Simulation summary

When a neutral Mo vacancy (next to 3 Mo, 3 Nb and 2 W) in NbW3Mo3 (space group R3m) (28-atom cell) is calculated with DFT (PBEsol), the average outward displacement of the defect's nearest neighbors is -0.030 Å and the maximum change in position of a host atom is 0.094 Å.
We ran DFT (PBEsol) on neutral antisite As on the P sublattice (As_P) (site 2 of 3) in As1 Ga6 P3 Sb2 (space group Pm, No. 6) (24-atom cell) and found that its average outward displacement of the defect's nearest neighbors is 0.059 Å and its maximum change in position of a host atom is 0.072 Å.
When a neutral vacant Ge site (Vac_Ge) in Ge1 O6 Si2 (space group C2, No. 5) (36-atom cell) is calculated with r2SCAN meta-GGA, the average outward displacement of the defect's nearest neighbors is -0.028 Å and the maximum change in position of a host atom is 0.380 Å.
When neutral antisite Ti on the Sb sublattice (Ti_Sb) in Sb2 Ti3 W3 (space group R32, No. 155) (32-atom cell) is calculated with DFT (PBEsol), the average outward displacement of the defect's nearest neighbors is -0.041 Å and the maximum change in position of a host atom is 0.063 Å.
We ran DFT (PBEsol) on a neutral vacant Mo site (Vac_Mo) (next to 3 C and 3 N) in C1 Mo1 N1 Ti1 (space group P3m1, No. 156) (32-atom cell) and found that its average outward displacement of the defect's nearest neighbors is 0.117 Å and its maximum change in position of a host atom is 0.229 Å.
We ran r2SCAN meta-GGA on a neutral Si vacancy (site 1 of 5) in SnSi13 (space group R3) (42-atom cell) and found that its average outward displacement of the defect's nearest neighbors is -0.313 Å and its maximum change in position of a host atom is 0.921 Å.
We ran DFT (PBE) on neutral antisite Cu on the Ta sublattice (Cu_Ta) in Cu1 Ta1 (space group R-3m, No. 166) (32-atom cell) and found that its average outward displacement of the defect's nearest neighbors is -0.023 Å and its maximum change in position of a host atom is 0.058 Å.
When a neutral Sb-on-Al antisite (next to 1 As and 3 Sb) in Al3AsSb2 (space group Cm) (30-atom cell) is calculated with DFT (PBEsol), the average outward displacement of the defect's nearest neighbors is 0.261 Å and the maximum change in position of a host atom is 0.362 Å.
When a neutral vacant C site (Vac_C) in C1 Ge7 (space group P3m1, No. 156) (32-atom cell) is calculated with DFT (PBEsol), the average outward displacement of the defect's nearest neighbors is -0.174 Å and the maximum change in position of a host atom is 1.351 Å.
We ran r2SCAN+D3(BJ) on a neutral Se vacancy in NbWS2Se2 (space group P-6m2) (24-atom cell) and found that its average outward displacement of the defect's nearest neighbors is -0.077 Å and its maximum change in position of a host atom is 0.091 Å.
When a neutral vacant Al site (Vac_Al) in Al2 N1 P1 (space group R-3m, No. 166) (28-atom cell) is calculated with r2SCAN meta-GGA, the average outward displacement of the defect's nearest neighbors is -0.011 Å and the maximum change in position of a host atom is 0.617 Å.
We ran PBE+D3(BJ) on a neutral vacant S site (Vac_S) (site 1 of 4) in Mo3 Re1 S8 (space group Pmm2, No. 25) (24-atom cell) and found that its average outward displacement of the defect's nearest neighbors is -0.019 Å and its maximum change in position of a host atom is 0.039 Å.